First-principles data

At the LDA on r2SCAN+rVV10 geometries level, a free-standing (110) film of 4 cation layers cut from tetragonal (P42/nmc) ZrO2 (indexed on a 3.6 × 3.6 × 5.2 Å cell, in-plane lattice relaxed, with areas as cut, bare, held to its symmetry) (remark: not checked against measurements; keeps its phase only while its symmetry is held) shows a γ$_{surf}$ (mean of both faces) of 2.17 J/m², a relative energy with the bulk monoclinic (P21/c) phase set to zero of 951.1 meV per cation and an unsigned vacuum potential jump ΔV$_{vac}$ between opposite faces of 0.00 eV. At the HSE06 on r2SCAN+rVV10 geometries level, an unsupported (100) nanosheet comprising 6 cationic layers of orthorhombic Pca21-HfO$_2$ (polar direction c, strained +3% along both in-plane directions, no surface passivation) (remark: not checked against measurements; it may have no barrier to the lower form; only metastable) shows a γ$_{surf}$ (mean of both faces, relative to the equally strained crystal) of 1.33 J/m², an energy above the unstrained bulk P21/c phase of 527.1 meV per cation and an unsigned vacuum potential jump ΔV$_{vac}$ between opposite faces of 0.00 eV. At the r2SCAN on r2SCAN+rVV10 geometries level, a free-standing Hf$_{0.5}$Zr$_{0.5}$O$_2$ slab (parent phase: monoclinic P21/c, orientation: ($\bar{1}$11), cation layers: 5) (alternating Hf/Zr atomic layers, clean surfaces) (remark: not checked against measurements) shows a γ$_{surf}$ (mean of both faces) of 1.20 J/m², a relative energy with the bulk monoclinic (P21/c) phase set to zero of 328.3 meV per cation and an unsigned vacuum potential jump ΔV$_{vac}$ between opposite faces of 0.00 eV.